compound  system  theory  remark  result
amorphous InGaZnO4 (cooled at 270 K/ps)  In atom (bonded to 6 O; 3.39 Å from the defect) at interstitial H (charge -1; as a hydroxyl; nearest metals Zn at 2.6 Å, In at 2.6 Å, In at 2.7 Å, Ga at 3.0 Å and In at 3.4 Å)  r2SCAN  not checked against measurements; a learned potential made the glass; metals trap two of the electrons, and in HSE06 such forms are almost never as stable as charge +1; without the cell's charged background, about 0.2 eV higher per unit of positive charge; with the core hole its sign may differ  In 1s XPS binding energy shift (initial-state approximation) referenced to the mean of all In sites in the defect-free film -0.47 eV; initial-state In 1s core-level binding energy shift relative to the same atom in the defect-free structure 0.20 eV
α-cristobalite SiO2(101) with 4.9 single Si-OH groups per nm²  reaction O-H* + O-AlCl2* → (O)2AlCl* + HCl (later ligand exchange; following O-H* + AlCl3 → O-AlCl2* + HCl; the grafted Al is bonded to one O and one OH of the surface), 1.63 nm² supercell  transition-state theory on ωB97M-V//r2SCAN+rVV10  r2SCAN+rVV10 missed its lab check on barriers; a lower path may exist; the products lie above the transition state  log10(k/s⁻¹) at 100 °C -3.1; log10(k/s⁻¹) at 200 °C 0.3; log10(k/s⁻¹) at 300 °C 2.6; log10(k/s⁻¹) at 400 °C 4.2